Task: estimate the harmonic phonons (r²SCAN+U, with PBEsol+U's Born charges) result for Mo3FeCa2O12 (C2/c, monoclinic).
Answer: vibrational zero-point energy at the r2SCAN+U level 69.1 meV atom⁻¹, highest lattice vibrational frequency from r2SCAN with a Hubbard U correction 910 1/cm, 1D u_rms(Fe) at 0 K (r2SCAN+U) 0.0559 Å, r2SCAN+U mean force constant of Fe 53 N/m, 1D u_rms(Fe) at 298 K (r2SCAN+U) 0.127 Å and Fe-projected mean phonon frequency from r2SCAN+U 110 1/cm